Calculated properties

At the r2SCAN+rVV10 level, Fr2NaGaP2 (Ibam) shows a volume of 29.9 Å³ per atom.